hexagonal MgCdCu3Ga in P63mc, no. 186 by r2SCAN => formation energy -0.2 eV per atom
trigonal PbMn2Cl6 in P-31m, no. 162 by SOGGA (remark: doubtful: it includes the strain energy of another functional's geometry) => formation energy -1.0 eV per atom
Nb4AgSnC2 in P-6m2 by HSE06 (remark: doubtful: it includes the strain energy of another functional's geometry) => formation energy -0.4 eV per atom
cubic Ti2Ru6B in Fm-3m, no. 225 by r2SCAN => formation energy -0.3 eV per atom
Zr3Ti3CoSe2 in P-62m by LDA => formation energy -0.8 eV per atom
CoGa2Al6 in Immm by TM (remark: doubtful: it includes the strain energy of another functional's geometry) => formation energy -0.1 eV per atom
monoclinic ordered ZnGeP1.5Sb0.5 in C2, no. 5 by PBEsol => formation energy -0.1 eV per atom
orthorhombic In5Al in Cmmm, no. 65 by PBEsol => formation energy 0.1 eV per atom
FrCs3H4O4 in P1 by PBEsol => formation energy -1.3 eV per atom
rhombohedral Y2MnSeS3 in R-3m, no. 166 by PET-OMat-S (machine-learned potential) => formation energy -1.6 eV per atom
triclinic Ca3MgHg4As4 in P1, no. 1 by MACE-MPA-0 (machine-learned potential) => formation energy -0.5 eV per atom
MgIr2O6 in P42/mnm by MACE-MPA-0 (machine-learned potential) => formation energy -1.3 eV per atom
trigonal Pt2AgS3 in P-3m1, no. 164 by r2SCAN => formation energy -0.4 eV per atom
monoclinic Pd8As2P in C2/m, no. 12 by r2SCAN => formation energy -0.4 eV per atom
monoclinic ordered Mg1.5Cd0.5Hf2Pt3 in Pm, no. 6 by HSE06 => formation energy -1.0 eV per atom
cubic Ca6AlFeO2 in Fm-3m, no. 225 by LDA (remark: doubtful) => formation energy -1.2 eV per atom
tetragonal Zr8Sn in I4/mmm, no. 139 by MACE-MPA-0 (machine-learned potential) => formation energy -0.1 eV per atom
orthorhombic TiRu3Al2 in Cmmm, no. 65 by r2SCAN => formation energy -0.8 eV per atom
trigonal Nb4V2C3 in P31m, no. 157 by r2SCAN => formation energy -0.6 eV per atom
CoNiAu2Sn8 in I4/mmm by r2SCAN+rVV10 => formation energy 0.0 eV per atom
trigonal IrCoPbO6 in P-31m, no. 162 by MS1 (remark: doubtful: it includes the strain energy of another functional's geometry) => formation energy -0.9 eV per atom
tetragonal Ir2PdSi2 in P4/mbm, no. 127 by PBEsol => formation energy -0.6 eV per atom
orthorhombic VFe2SnPb2 in Amm2, no. 38 by r2SCAN => formation energy 0.2 eV per atom
kotulskite (palladium monotelluride) by HSE06 (remark: doubtful: it includes the strain energy of another functional's geometry) => formation energy -0.5 eV per atom; vs experimental value: formation enthalpy -39 kJ/mol (298 K)
orthorhombic ordered Ti3Mo0.5W0.5Si4 in Cmmm, no. 65 by PBEsol => formation energy -0.5 eV per atom
monoclinic Sc4IrCuAuIn in P2/m, no. 10 by optB88-vdW (remark: doubtful: it includes the strain energy of another functional's geometry) => formation energy -0.7 eV per atom
rhombohedral La2Pd6Al in R-3m, no. 166 by HSE06 (remark: doubtful: it includes the strain energy of another functional's geometry) => formation energy -1.1 eV per atom
tetragonal Sc3SnO in P4/mbm, no. 127 by SevenNet-l3i5 (machine-learned potential) (remark: doubtful) => formation energy -1.8 eV per atom
monoclinic ordered Sn0.5Ge0.5Si2N4 in Pm, no. 6 by PBEsol+D3 => formation energy -0.9 eV per atom
monoclinic vanadium(III) oxide (V2O3) in C2/m, no. 12 by AM05 (remark: doubtful: it includes the strain energy of another functional's geometry) => formation energy -2.4 eV per atom; vs experimental value: V2O3 (R-3c): formation enthalpy -1230 kJ/mol (298 K)
Mo2RuNi in I4/mmm by PET-OMat-S (machine-learned potential) => formation energy 0.0 eV per atom
hexagonal ZrPtGa in P-62m, no. 189 by SG4 (remark: doubtful: it includes the strain energy of another functional's geometry) => formation energy -1.0 eV per atom